Computed values

Zn4SnGeO8 in C2/m by DFT-LDA => enthalpy of formation -1.69 eV/atom
ReAgF$_{6}$ in R$\bar{3}$ by r2SCAN meta-GGA => enthalpy of formation -2.08 eV/atom
In$_{2}$B$_{3}$P$_{4}$As in R3m by PET-OMat-S (machine-learned potential) => enthalpy of formation -0.04 eV/atom
Ca$_{4}$O$_{4}$BrCl$_{3}$ in Cm by r²SCAN+D3(BJ) => enthalpy of formation -2.45 eV/atom
TaNb$_{2}$Os$_{3}$Rh$_{6}$ in C2/m by r2SCAN meta-GGA => enthalpy of formation -0.42 eV/atom
Li$_{2}$LaAlO$_{4}$ in I$\bar{4}$2m by MACE-MPA-0 (machine-learned potential) => enthalpy of formation -2.91 eV/atom
Mg4ZnS5 in I-4m2 by r2SCAN meta-GGA => enthalpy of formation -1.51 eV/atom
V$_{4}$NiGa in Cmmm by MACE-MPA-0 (machine-learned potential) => enthalpy of formation -0.07 eV/atom
LaLi$_{2}$InO$_{4}$ in P$\bar{3}$m1 by DFT (PBEsol) => enthalpy of formation -2.13 eV/atom
ScAs$_{3}$Se$_{4}$Te$_{2}$ in Cm by MS0 (remark: doubtful: it includes the strain energy of another functional's geometry) => enthalpy of formation -0.43 eV/atom
YIn$_{3}$O$_{6}$ in R3 by DFT (PBEsol) => enthalpy of formation -2.11 eV/atom
NaAlSe$_{2}$O$_{8}$ in C2/m by r2SCAN meta-GGA => enthalpy of formation -1.46 eV/atom
In2ZnSnN4 in Pm by RPA@r²SCAN => enthalpy of formation -0.02 eV/atom
KHg$_{2}$BSe$_{2}$S$_{2}$ in Pmn2$_{1}$ by PBEsol+D3(BJ) (remark: doubtful: it includes the strain energy of another functional's geometry) => enthalpy of formation -0.45 eV/atom
Cs$_{2}$RbCdF$_{6}$ in C2/m by DFT-LDA (remark: doubtful: it includes the strain energy of another functional's geometry) => enthalpy of formation -2.48 eV/atom
Zr$_{2}$PdAu in Fm$\bar{3}$m by rSCAN (remark: doubtful: it includes the strain energy of another functional's geometry) => enthalpy of formation -0.53 eV/atom
SrNiAuGa in R3m by AM05 => enthalpy of formation -0.41 eV/atom
Au$_{2}$CdI$_{4}$ in P$\bar{4}$2m by HSE06 hybrid DFT => enthalpy of formation -0.40 eV/atom
Cs$_{2}$Rb$_{4}$OTe$_{2}$ in C2/m by r²SCAN+D3(BJ)-ATM => enthalpy of formation -1.23 eV/atom
MnTiF6 in R-3 by HSE06 hybrid DFT => enthalpy of formation -3.38 eV/atom
Mg$_{3}$Nb$_{2}$O$_{8}$ in C2/m by r²SCAN+D3(BJ)-ATM (remark: doubtful: it includes the strain energy of another functional's geometry) => enthalpy of formation -2.98 eV/atom
SrBi$_{2}$O$_{4}$ in R$\bar{3}$m by rVV10 => enthalpy of formation -1.85 eV/atom
MgLaCu in P4/nmm by r2SCAN meta-GGA => enthalpy of formation -0.10 eV/atom
TaCuGe$_{2}$ in P4/nmm by r2SCAN meta-GGA => enthalpy of formation -0.16 eV/atom
YCu$_{3}$Sb$_{2}$ in P$\bar{3}$m1 by PET-OMAD-S (machine-learned potential) => enthalpy of formation -0.33 eV/atom
Sc$_{3}$Bi$_{2}$S in Immm by optB88-vdW (remark: doubtful: it includes the strain energy of another functional's geometry) => enthalpy of formation -1.10 eV/atom
AgCuIn$_{2}$Se$_{2}$Te$_{2}$ in C2 by DFT-LDA (remark: doubtful: it includes the strain energy of another functional's geometry) => enthalpy of formation -0.26 eV/atom
Cd$_{3}$ZnHgSe$_{3}$Te$_{2}$ in Cm by N12 => enthalpy of formation -0.41 eV/atom
Hf$_{6}$Se$_{5}$S in P$\bar{6}$2m by DFT-LDA (remark: doubtful: it includes the strain energy of another functional's geometry) => enthalpy of formation -1.29 eV/atom
Mg6SSe5 in C2/m by DFT-LDA => enthalpy of formation -1.34 eV/atom
MoCu$_{2}$ in P4/mmm by MS-B86bl (remark: doubtful: it includes the strain energy of another functional's geometry) => enthalpy of formation 0.84 eV/atom
CoNi$_{7}$ in Fm$\bar{3}$m by HSE06 hybrid DFT (remark: doubtful) => enthalpy of formation -0.08 eV/atom